Computed values

When Cl3 Cu1 K1 (space group C2/m) is calculated with HSE06 hybrid DFT, the calculated band gap is 2.5 eV.